amorphous ternary oxide containing indium and zinc in a mole ratio of 2 to 1, O atom (bonded to 4 In; 3.28 Å from the defect) at interstitial H (charge +1; as a hydroxyl; nearest metals In at 2.6 Å, Zn at 2.6 Å, In at 2.7 Å, In at 3.1 Å and In at 3.2 Å) by HSE06 on r2SCAN geometries (remark: such values missed their lab check; a learned potential made the glass; includes a lasting rearrangement of the glass) → ¹⁷O C_Q -3.21 MHz
germanium (Ge) (Fd$\bar{3}$m, no. 227), (001)[110] shear loading, all other σ$_{ij}$ = 0 by DFT-r2SCAN → E$_{strain}$ at shear strain γ = 1.4% 0.9 meV atom⁻¹, E$_{strain}$ at shear strain γ = 3.5% 5.8 meV atom⁻¹, E$_{strain}$ at shear strain γ = 7% 22.9 meV atom⁻¹, E$_{strain}$ at shear strain γ = 10.5% 50.5 meV atom⁻¹, E$_{strain}$ at shear strain γ = 14% 87.1 meV atom⁻¹, E$_{strain}$ at shear strain γ = 17.5% 132.0 meV atom⁻¹
bare rutile SnO2(110), surface O atom (bonded to 3 Sn, and to Hf of the adsorbate; 1.3 Å below the adsorbate-free surface's top heavy atom) beside the adsorbed product of the step HfCl4 → HfCl3* + Cl*, coverage 0.78 per nm² by PBEsol ΔSCF on r2SCAN+rVV10 geometries (remark: its lab check passed, but had no case like this; the product may have lower forms) → O 1s binding energy (referenced to the vacuum level of the adsorbate-free surface, calibrated to one measured line) 537.32 eV, ΔBE(O 1s) vs. the substrate peak 0.49 eV
methylated silica glass (SiCOH) with equal numbers of methyl groups and Si atoms (simulation cell Si$_{22}$C$_{22}$O$_{33}$H$_{66}$), reaction Si-CH3 + NH3 → Si-NH2 + CH4 of one molecule with one Si-CH3 bond, for one 1.84 Å Si–C bond selected for low product energy, attacked Si coordinated by 3 O and 1 C, leaving C by 3 H and 1 Si, at 110°, 112° and 112° to the breaking bond by rev-vdW-DF2 on r2SCAN+rVV10 geometries (remark: the same calculation in r2SCAN+rVV10 missed its lab check on reaction energies; the glass is a bond-switching model) → ΔE$_{rxn}$ (vs. free molecule + empty glass, by-product removed to the gas phase, negative = favourable) -0.74 eV
amorphous form of In$_2$O$_3$, O atom (bonded to 3 In; 3.18 Å from the defect) at an O vacancy (charge 0; the missing O was bonded to 4 In; nearest metals In at 1.6 Å, In at 1.8 Å, In at 2.4 Å, In at 2.5 Å and In at 3.7 Å) by LAK on r2SCAN geometries (remark: such values missed their lab check; a learned potential made the glass) → ¹⁷O C_Q 3.10 MHz
hexagonal gallium nitride, defect pair of a vacancy on the nitrogen sublattice and boron substituting for gallium (V$_\text{N}$–B$_\text{Ga}$), charge +1, atom: B with 3 N at 1.53 Å, part of the defect by DFT-r2SCAN (remark: the vacancy's electrons may be shared out unevenly) → net Bader charge on B in the ground state 2.19 e
the reaction SiClOC(CH3)(CHC(CH3)(O))* → acac* + SiCl* on Ni/Si-terminated NiSi(010) (axes b < a < c), acac: acetylacetonate by optB88-vdW//rev-vdW-DF2 (remark: not checked against measurements) → energy of reaction with all species adsorbed separately -0.24 eV
HZO (HfZrO$_4$) (Pc, no. 7), gallium substituting for hafnium (Ga$_\text{Hf}$), polar orthorhombic phase, Hf and Zr in alternate (001) planes, charge 0, spin 1/2, about C1 symmetry, nucleus: Zr with 7 O at 2.01 to 2.36 Å, 2.36 Å from the atom with the most spin by DFT-HSE06 (remark: a lower, rearranged state exists) → quadrupole interaction constant eQV_zz/h for zirconium-91 -47.3 MHz, asymmetry parameter η 0.36, atomic spin population (Voronoi partitioning) -0.008 electrons, spin-up minus spin-down s occupation in the atom's PAW sphere -0.001 electrons, integrated d spin density inside the atomic PAW sphere -0.005 electrons
the aqueous equilibrium [Cu(H2O)4]⁺ + NH2OH ⇌ [Cu(NH2OH)(H2O)3]⁺ + H2O, ligand, in any protonation state: hydroxylamine by PBE0-D3(BJ)/SMD//B3LYP-D4 with 12 explicit outer waters (remark: the same calculation in ωB97M-V/SMD missed its lab check; the method's mean absolute error on like measurements is 2.2 log units) → log10 K$_{assoc}$ at T = 25 °C 6.3
the gas-phase ion-pair formation e⁻ + BMe2(OAc) → BMe2⁺ + OAc⁻ + e⁻ by r2SCAN-D4//ωB97X-D3(BJ) (remark: not checked against measurements) → thermochemical onset at 0 K 8.47 eV
gas-phase reaction In(allyl)Cl2 → InCl2 + allyl by ωB97M-V//PBE0-D3(BJ) (remark: not checked against measurements) → bond strength as the dissociation enthalpy at T = 298 K 194.5 kJ/mol, ΔG$_{rxn}$ at 298 K and 1 bar 148 kJ/mol, ΔG$_{rxn}$ at 500 K and 1 bar 114 kJ/mol, ΔG$_{rxn}$ at 700 K and 1 bar 79 kJ/mol
the gas-phase dissociative electron attachment e⁻ + ScI2(OH) → ScI(OH)⁻ + I by ωB97M-V//ωB97X-D3(BJ) (remark: not checked against measurements) → thermochemical onset at 0 K 2.47 eV